Calculated properties

When a neutral N vacancy (site 3 of 4) in ScAlN2 (P2/m) (24-atom cell, from the pure elements) is calculated with LDA (remark: doubtful: it includes the strain energy of another functional's geometry), the formation energy is 4.2 eV.
We ran LDA on a neutral K vacancy in RbKAuSb (Ama2) (32-atom cell, from the pure elements) (remark: doubtful: it includes the strain energy of another functional's geometry) and found that its formation energy is 1.5 eV.
We ran MACE-MPA-0 (machine-learned potential) on a neutral zirconium-on-copper antisite (ZrCu) in Al3Cu2NiZrSc2 (Amm2, #38) (36-atom cell, from the pure elements) and found that its formation energy is 2.2 eV.
When a neutral sulfur vacancy (VS) in Cd5S4Se (I-4, #82) (30-atom cell, from the pure elements) is calculated with LDA (remark: doubtful: it includes the strain energy of another functional's geometry), the formation energy is 3.2 eV.
We ran HSE06 on a neutral oxygen vacancy (VO) (site 1 of 2) in W2SrO6 (C2/m, #12) (27-atom cell, from the pure elements) and found that its formation energy is 5.5 eV.
We ran r2SCAN on a neutral P vacancy in MgIrP (Pnma) (24-atom cell, from the pure elements) and found that its formation energy is 1.1 eV.
We ran OFR2 on a neutral cadmium-on-mercury antisite (CdHg) (next to 3 S and 1 Te) in HgCdSTe (R3m, #160) (32-atom cell, from the pure elements) (remark: doubtful: it includes the strain energy of another functional's geometry) and found that its formation energy is -0.9 eV.
We ran PBEsol on a neutral uranium vacancy (VU) in NaCl-type USb (32-atom cell, Sb-rich) and found that its formation energy is 1.0 eV.
When a neutral zinc-on-germanium antisite (ZnGe) in InZnGeN3 (P2_1, #4) (36-atom cell, from the pure elements) is calculated with PET-OMat-S (machine-learned potential), the formation energy is 3.2 eV.
When a neutral silicon-on-germanium antisite (SiGe) (next to 4 Si) in Sn3Ge2Si3 (P3m1, #156) (32-atom cell, from the pure elements) is calculated with LDA (remark: doubtful: it includes the strain energy of another functional's geometry), the formation energy is 0.1 eV.
When a neutral H interstitial in LaInO (P4/nmm) (24-atom cell, from the pure elements) is calculated with optPBE-vdW (remark: doubtful: it includes the strain energy of another functional's geometry), the formation energy is -0.1 eV.
When a neutral platinum-on-cobalt antisite (PtCo) in PtCo2 (I4/mmm, #139) (27-atom cell, Pt-rich) is calculated with SevenNet-0 (machine-learned potential), the formation energy is -0.1 eV.
We ran PBEsol on a neutral palladium vacancy (VPd) in PdPtTi (Pnma, #62) (24-atom cell, from the pure elements) and found that its formation energy is 2.0 eV.
When the neutral lithium interstitial (Li_i) in double perovskite NiMoBa2O6 (Fm-3m, #225) (40-atom cell, from the pure elements) is calculated with PBEsol (remark: not the ground state), the formation energy is 0.6 eV.
When a neutral bismuth vacancy (VBi) in Bi2Sn6Pd (P31m, #157) (27-atom cell, from the pure elements) is calculated with PBEsol, the formation energy is 0.5 eV.
When a neutral tin vacancy (VSn) (next to 6 Ag, 2 In and 4 Sn) in Sn2InAg7Au2 (Amm2, #38) (36-atom cell, from the pure elements) is calculated with r2SCAN (remark: doubtful), the formation energy is -1.0 eV.